{"compound": "Cu (copper)", "space_group": "Fm-3m, #225", "system": "helium in an interstitial position (He_{i}), at 1 bar He, assuming no compound formation", "method": "RPBE on rescaled r2SCAN geometries", "remark": "not checked against measurements", "log10 of the helium solubility (atoms per host atom) at 100 °C": -60.5, "log10 of the helium solubility (atoms per host atom) at 400 °C": -36.0, "log10 of the helium solubility (atoms per host atom) at 800 °C": -24.7}
{"compound": "fluorinated monoclinic HfO2(-111), with 18.3 F per nm²", "system": "ligand transfer F* + NbCl5 → Cl* + NbFCl4, which hands Cl to a top Hf atom (originally bonded to 5 F and 3 O), 1.31 nm² cell", "method": "r2SCAN+rVV10", "remark": "the starting site has a lower form; the surface is metastable, as it has a lower form", "zero-point energy correction to the activation barrier, relative to the adsorbed state [eV]": 0.00, "difference in zero-point vibrational energy between the transition state and the separated reactants [eV]": 0.03, "zero-point energy contribution to the adsorption energy prior to reaction [eV]": 0.03}
{"compound": "a-Si3N4 with 4.3 NH2 and 4.3 NH groups per nm² after chemisorption of Mo(cht)(CO)3 as Mo(cht)(CO)2* with loss of CO", "system": "reaction Mo(cht)(CO)2* + H2 → Mo(cht)(CO)2(H2) (which leaves the surface), at a gas pressure of 10 Pa, in a 1.16 nm² simulation cell", "method": "transition-state theory on ωB97M-V//r2SCAN+rVV10", "remark": "not checked against measurements; its edge-sharing tetrahedra may be unusually reactive; one patch of a glass that a learned potential made; the slab has a lower form", "Arrhenius activation energy for product desorption into the gas phase at 250 °C [eV]": 0.57, "common logarithm of k_des in s⁻¹ for the volatile product at 250 °C": 12.0}
{"compound": "YMgIn", "space_group": "P-62m, #189", "system": "at the r2SCAN equilibrium geometry", "method": "DFT (PBEsol)", "a-axis ρ₀λ figure of merit in the constant-mean-free-path approximation [×10⁻¹⁶ Ω m²]": 117, "product of bulk resistivity and electron mean free path for current along c, with constant mean free path [×10⁻¹⁶ Ω m²]": 46.5, "resistivity scaling figure of merit ρλ (constant-λ approximation, from orientation-averaged σ) [×10⁻¹⁶ Ω m²]": 77.9}
{"compound": "4-layer stack of BN in Ab Ca Ab Ba stacking", "system": "sites labeled bottom to top, uppercase for anions and lowercase for cations", "method": "HSE06 on r2SCAN+rVV10 geometries", "remark": "not checked against measurements", "proportion of the conduction-band-edge state localised in layer 1 from the bottom [%]": 6, "proportion of the conduction-band-edge state localised in layer 2 from the bottom [%]": 22, "proportion of the conduction-band-edge state localised in layer 3 from the bottom [%]": 44, "proportion of the conduction-band-edge state localised in layer 4 from the bottom [%]": 28}
{"compound": "Si3Ge (P-4m2) with C on 2.08% of the Si sites (7.5×10²⁰ cm⁻³)", "system": "ordered alloy, periodic array of neutral dopants, site beside 4 Si, at the undoped r2SCAN lattice, a competing form, moved to the site beside 2 Si and 2 Ge, site symmetry mm2", "method": "r2SCAN meta-GGA", "remark": "not checked against measurements", "energy above the ground-state defect configuration with -42m site symmetry [eV]": 0.270, "mean bond distance between the carbon atom and its first neighbours [Å]": 2.063, "smallest interatomic separation between C and its nearest neighbors (NN) [Å]": 2.001, "largest first-shell C–neighbor separation [Å]": 2.126, "magnitude of the C off-centring from the lattice site [Å]": 0.04}
{"compound": "aqueous conversion of [Cu(C3H2O4)2(H2O)]³⁻ (T-shaped, singlet, ligand bound by 2 carboxyl O) to [Cu(C3H2O4)2]³⁻ (tetrahedral, singlet, ligand bound by 4 carboxyl O)", "system": "balanced by liquid water; ligand, in any protonation state: malonate", "method": "r2SCAN-D4/SMD//B3LYP-D4 with no outer waters", "remark": "not checked against measurements", "standard free energy change ΔG° at 25 °C [kJ/mol]": -1.6}
{"compound": "bare Co(0001) slab", "system": "F atom (bonded to 3 Co of the surface; one of 2 alike) of reacted XeF2 (split into Xe (with no bond to the surface) and 2 × F (on Co)), areal coverage of 1.19 per square nanometer", "method": "RPBE ΔSCF on r2SCAN+rVV10 geometries", "remark": "its lab check passed, but had no case like this; other products may be lower", "EB(F 1s) (EF = 0, calibrated to one experimental line) [eV]": 683.76}